DFT results

Q: What does r2SCAN+rVV10 give for bis(cyclopentadienyl)dimethylhafnium adsorbed on a full inhibitor layer of butanethiol (bound by BuSH + OH* → C4H9S* + H2O; 3.3 per nm²), less one molecule per cell, on OH-terminated amorphous HfO2 (6.7 OH nm⁻²) (1.19 nm² supercell) (remark: one patch of a glass that a learned potential made)?
A: The d_min(C_molecule–H_inhibitor) is 2.43 Å, the height of the precursor Hf atom above the topmost heavy atom of the undisturbed layer is 1.9 Å and the Bader net charge of the adsorbate is 0.00 e.

Q: What does r2SCAN+rVV10 give for antipolar orthorhombic (Pbca) ZrO2 with Si on 12.5% of the cation sites, with the dopants filling adjacent cation planes in turn, normal to the polar phase's a axis (stress-free, Zr28Si4O64 cell)?
A: The effective coordination number of silicon is 4.5, the average bond length of Si is 1.731 Å, the effective coordination number of zirconium is 6.7, the average bond length of Zr is 2.143 Å, the effective coordination number of oxygen is 2.9 and the average bond length of O is 2.047 Å.

Q: What does PBEsol on rescaled r2SCAN geometries (VASP) give for B on Si's site at the coherent twin boundary on (111) in Si (space group Fd-3m, no. 227) (net charge -1, measured from its energy on the bulk site) (remark: not checked against measurements)?
A: The E_site at d = 1.2 Å from the fault center (hexagonal layer) is 0.045 eV, the segregation energy in a cubic-stacked layer 2.0 Å from the fault centre is 0.010 eV and the segregation energy in a cubic-stacked layer 5.1 Å from the fault centre is -0.003 eV.

Task: estimate the PBE0-D3(BJ)//ωB97X-D3(BJ) result for the gas-phase dissociative ionization e⁻ + C3H8 → nPr⁺ (rearranged) + H + 2 e⁻ (parent molecule: propane).
Answer: thermochemical threshold at 0 K 11.34 eV

Task: estimate the DFT-PBEsol result for a 2-atom Ti cluster on bare θ-TaN(0001), ending in Ta (lowest form found, unreacted with the surface) (remark: the same calculation in r2SCAN+rVV10 missed its lab check).
Answer: binding energy per atom relative to isolated adatoms (positive = bound) 0.08 eV, E_(N−1) + E1 − EN (adsorbed clusters and isolated adatom) 0.16 eV, formation energy per atom with respect to bulk metal 0.07 eV and Eb = (E_slab + n E_atom − E_cluster/slab)/n 5.75 eV

Q: What does RPBE give for the Si-decorated Mo(110)–bcc Ta(110) coincidence interface (one solute atom per 0.63 nm², with Ta strained 1.1% and 1.1% to fit a 9:8 surface-cell match at 19.5° rotation) (remark: the same calculation in r2SCAN missed its lab check; an idealized interface, with no sites tried inside the Ta; an atom of the conductor has entered the other material)?
A: The change in ideal work of separation per segregant atom, Rice-Wang thermodynamic model, segregant on the Mo fracture surface (negative if embrittling) is -0.50 eV.

Task: estimate the RPBE ΔSCF on r2SCAN+rVV10 geometries result for a C atom (in C8H10O2Ru; bonded to 2 H, C and Ru; one of 2 alike) of the adsorbed product of the step Ru(dmbd)(CO)3 → Ru(dmbd)(CO)2* + CO* (dmbd = 2,3-dimethylbutadiene) on bare (111)-oriented rhodium surface (adsorbed at a surface density of 1.01 × 10¹⁴ per cm²) (remark: its lab check passed, but had no case like this; the product may have lower forms; a charge-transfer final state, so the main line may lie higher).
Answer: C 1s core-electron binding energy (CEBE) from EF on a scale anchored to one measured line 283.36 eV

Q: What does ωB97M-V/C-PCM//B3LYP-D4 give for the aqueous cleavage of the Si-N bond of Si(OH)3-NHBH2 (a cluster model of SiBN) by HF with H3O⁺ (3 further explicit waters, etchant at 1 mol/L, its parts already together, associative path) (remark: this method missed its lab check; in ωB97M-V/SMD it lies below a neighboring minimum, so is no barrier from that side)?
A: The G(TS3, H transfer) − G(isolated reactants) at 25 °C is 50.4 kJ/mol and the ΔG(TS4) vs. separated reactants (Si–N cleavage, 25 °C) is 16.0 kJ/mol.

Q: What does rev-vdW-DF2 give for Al(Me-amd)I2 surface species on Al/Ir-terminated IrAl(110) (Me-amd: N,N'-dimethylacetamidinate) (remark: an adsorbate has partly split; some starts fell apart, so it may be short-lived)?
A: The r_max(C–N), adsorbate-internal bonds is 1.50 Å, the adsorbate C–C bond length is 1.50 Å, the Al–N bond distance in the adsorbate is 2.03 Å and the r_max(Al–I), adsorbate-internal bonds is 3.05 Å.

Q: What does DFT-r2SCAN give for ZrO2:Sr (Pca2₁, 3.12% cation-site substitution, 1.56% of O sites vacant for charge balance) ((001) epitaxial film, -2% biaxial strain, alloy modeled by one Zr31SrO63 SQS) (remark: not checked against measurements)?
A: The a-axis lattice parameter is 5.191 Å, the cell parameter b is 4.976 Å and the unit-cell edge c is 5.188 Å.

Q: What does PBEsol ΔSCF on r2SCAN+rVV10 geometries give for a surface O atom (bonded to Mo of the adsorbate; 1.9 Å above the adsorbate-free surface's top heavy atom) beside reacted MoF6 (turned into F6MoO (with O from the slab, on In and Zn)) on amorphous InGaZnO4 with a surface OH density of 6.9 nm⁻² (adsorbed at a surface density of 0.86 × 10¹⁴ per cm²) (remark: its lab check passed, but had no case like this; one small patch, and a learned potential made the glass; the surface is metastable, as it has a lower form; other products may be lower; less sure, as electrons probably drifted into a level that the hole pulls down)?
A: The BE(O 1s) relative to E_vac of the surface prior to adsorption (single-line experimental calibration) is 536.74 eV and the O 1s binding energy shift relative to the substrate peak is 2.10 eV.

Task: estimate the HSE06 (relaxed in HSE06) result for an O vacancy holding two H in amorphous In-Ga-Zn oxide (In:Ga:Zn = 1:3:2) (remark: a learned potential made the glass; not checked against measurements).
Answer: σ(ΔE) over sites per H for vacancy filling from H2(g), q_empty = 0, q_filled = 0, EF = E_CBM 0.08 eV and σ(ΔE) over sites per H for vacancy filling from H2(g), q_empty = +2, q_filled = 0, EF = E_CBM 0.30 eV

Task: estimate the r2SCAN+rVV10 result for Y,Ce-codoped polar orthorhombic (Pca2_1) HfO2 with Y on 12.5% and Ce on 6.25% of the cation sites and compensating vacancies on 3.12% of the O sites (fully relaxed, single Hf26Y4Ce2O62 SQS) (remark: not checked against measurements; the polar phase is strongly distorted).
Answer: computed VBM–CBM gap (counting any defect levels) 2.1 eV

Task: estimate the DFT-r2SCAN result for a pair made of N on the C site and an O interstitial in 4H-SiC (4H polytype, charge -1, on the C site with 4 Si at 1.89 Å, atom: O with 3 Si at 1.69 to 1.77 Å, part of the defect).
Answer: ground-state q_Bader(O) -1.70 e

Task: estimate the DLPNO-CCSD(T)/CBS//B3LYP-D4 plus ωB97M-V/SMD solvation result for the aqueous cleavage of the Si-O bond of SiH(SiH3)2-OH (a cluster model of silicon) by HF (3 further explicit waters, etchant at 1 mol/L, associative path) (remark: this method missed its lab check; in ωB97M-V/SMD it lies below a neighboring minimum, so is no barrier from that side).
Answer: free energy of TS1 with respect to the isolated reactants at 25 °C (Si–F formation with 2 H transfers) 73.2 kJ/mol and Gibbs free energy of TS2 (Si–O bond cleavage with 2 H transfers) relative to the separated reactants at 25 °C 74.7 kJ/mol

Task: estimate the PBEsol + Landauer transport result for Ta segregated at the fcc Cu Σ5 (210)[001] symmetric tilt GB (substituted for Cu, areal solute concentration 7.0 atoms/nm²) (remark: the same calculation in r2SCAN missed its lab check on pure metals' clean boundaries; may not be converged).
Answer: excess specific resistance relative to the clean boundary 0.805 fΩ m², RA product 0.944 fΩ m², mean electron reflection probability 52.2 % and Landauer conductance per unit area 0.5537 ×10¹⁵ S/m²